First-principles data

| Crystal | Case | Theory | Remark | Thermochemical threshold at 0 K [eV] |
|---|---|---|---|---|
| gas-phase dissociative ionization e⁻ + Mo(NtBu)Br → MoBr + NtBu⁺ (rearranged) + 2 e⁻ | - | PBE0-D3(BJ)//ωB97X-D3(BJ) | not checked against measurements | 10.36 |
| the gas-phase dissociative ionization e⁻ + VH → V + H⁺ + 2 e⁻ | - | ωB97M-V//ωB97X-D3(BJ) | not checked against measurements; a ground state's spin is unsure | 15.94 |
| gas-phase ion-pair formation e⁻ + Sn(nBu)Cl2 → Sn(nBu)Cl⁺ + Cl⁻ + e⁻ | - | B2GP-PLYP-D3(BJ)//ωB97X-D3(BJ) | not checked against measurements | 6.89 |
| the gas-phase dissociative ionization e⁻ + AuCl(NH3) → AuCl⁺ + NH3 + 2 e⁻ | - | CCSD(T)//ωB97X-D3(BJ) | not checked against measurements | 12.39 |
| the gas-phase dissociative ionization e⁻ + SnF4(NCMe) → SnF4⁺ + MeCN + 2 e⁻ | NCMe: acetonitrile | r2SCAN-D4//ωB97X-D3(BJ) | not checked against measurements | 14.43 |
| e + SiFClBrI → F + SiClBrI+ + 2e (dissociative ionization, gas phase) | - | CCSD(T)//ωB97X-D3(BJ) | not checked against measurements | 13.92 |
| gas-phase dissociative ionization e⁻ + (CH2SiCl2)2 → C2H4Cl3Si2 (SMILES Cl[Si]1C[Si](Cl)(Cl)C1) + Cl⁺ + 2 e⁻ | parent molecule: 1,1,3,3-tetrachloro-1,3-disilacyclobutane | B2GP-PLYP-D3(BJ)//ωB97X-D3(BJ) | not checked against measurements | 17.58 |
| gas-phase dissociative ionization e⁻ + Mo(CO)4(SMe2) → Mo(CO)4 + Me2S⁺ + 2 e⁻ | - | B2GP-PLYP-D3(BJ)//ωB97X-D3(BJ) | not checked against measurements | 10.14 |
| gas-phase ion-pair formation e⁻ + SiHMe2Cl → SiHMeCl⁺ + CH3⁻ + e⁻ | - | B2GP-PLYP-D3(BJ)//ωB97X-D3(BJ) | not checked against measurements | 11.09 |
| process SiCl2(AsH3)(g) + e⁻ → SiCl(AsH3)(g) + Cl⁺(g) + 2e⁻ | - | ωB97M-V//ωB97X-D3(BJ) | not checked against measurements | 17.31 |
| the gas-phase dissociative electron attachment e⁻ + AlMeCl2 → AlMeCl⁻ + Cl | - | ωB97M-V//ωB97X-D3(BJ) | not checked against measurements | 3.59 |
| gas-phase dissociative ionization e⁻ + Ir(EtCp)(CO) → Ir(CO) + EtCp⁺ + 2 e⁻ | - | PBE0-D3(BJ)//ωB97X-D3(BJ) | not checked against measurements; a ground state's spin is unsure | 11.06 |
| gas-phase ion-pair dissociation e⁻ + BOCl → BCl⁺ + O⁻ + e⁻ | - | CCSD(T)//ωB97X-D3(BJ) | not checked against measurements | 16.66 |
| gas-phase ion-pair formation e⁻ + Al(iBu)2 → Al(iBu)⁺ + iBu⁻ + e⁻ | - | CCSD(T)//ωB97X-D3(BJ) | not checked against measurements | 8.97 |
| gas-phase ion-pair dissociation e⁻ + MnF4 → MnF3⁺ + F⁻ + e⁻ | - | B2GP-PLYP-D3(BJ)//ωB97X-D3(BJ) | not checked against measurements | 10.66 |
| gas-phase dissociative ionization e⁻ + ZnMe(O2CH) → ZnMe⁺ + O2CH + 2 e⁻ | - | B2GP-PLYP-D3(BJ)//ωB97X-D3(BJ) | not checked against measurements | 11.99 |